{"formula": "In", "sg": "I4/mmm", "case": "at 1 GPa", "xc": "PBE", "ρλ figure of merit for basal-plane transport [10⁻¹⁶ Ω m²]": 7.110, "product of resistivity and electron mean free path along the c direction [10⁻¹⁶ Ω m²]": 7.742}
{"formula": "PtTe2 (platinum ditelluride)", "sg": "P-3m1", "xc": "PBE", "ρλ figure of merit for basal-plane transport [10⁻¹⁶ Ω m²]": 18.36, "product of resistivity and electron mean free path along the c direction [10⁻¹⁶ Ω m²]": 19.58}
{"formula": "NiAs-type SnCu", "sg": "P6_3/mmc", "xc": "PBE", "ρλ figure of merit for basal-plane transport [10⁻¹⁶ Ω m²]": 8.619, "product of resistivity and electron mean free path along the c direction [10⁻¹⁶ Ω m²]": 10.19}
{"formula": "Ca2N (calcium subnitride)", "sg": "R-3m", "case": "at 4.5 GPa", "xc": "PBE", "ρλ figure of merit for basal-plane transport [10⁻¹⁶ Ω m²]": 20.75, "product of resistivity and electron mean free path along the c direction [10⁻¹⁶ Ω m²]": 156.3}
{"formula": "D022 NbNi3", "xc": "PBE", "ρλ figure of merit for basal-plane transport [10⁻¹⁶ Ω m²]": 11.81}
{"formula": "epsilon-titanium(II) hydride", "sg": "I4/mmm", "xc": "PBEsol", "ρλ figure of merit for basal-plane transport [10⁻¹⁶ Ω m²]": 15.62, "product of resistivity and electron mean free path along the c direction [10⁻¹⁶ Ω m²]": 14.13}
{"formula": "TiMoN", "sg": "R3m", "case": "on the lattice of TiMoC", "xc": "PBE", "ρλ figure of merit for basal-plane transport [10⁻¹⁶ Ω m²]": 12.09, "product of resistivity and electron mean free path along the c direction [10⁻¹⁶ Ω m²]": 12.69}
{"formula": "Ru3Co", "sg": "R-3m", "xc": "PBEsol", "ρλ figure of merit for basal-plane transport [10⁻¹⁶ Ω m²]": 3.729, "product of resistivity and electron mean free path along the c direction [10⁻¹⁶ Ω m²]": 5.371}